{"compound": "bare Mo(110)", "system": "surface Mo atom (bonded to 10 Mo, and to C of the adsorbate; level with the adsorbate-free surface's top heavy atom; one of 2 alike) beside intact adsorbed benzene, coverage 0.89 per nm²", "method": "PBEsol ΔSCF on r2SCAN+rVV10 geometries", "remark": "its lab check passed, but had no case like this", "Mo 3d5/2 XPS peak position on a Fermi-referenced binding-energy scale calibrated with one measured line [eV]": 227.68, "ΔBE(Mo 3d5/2) vs. the substrate peak [eV]": -0.22}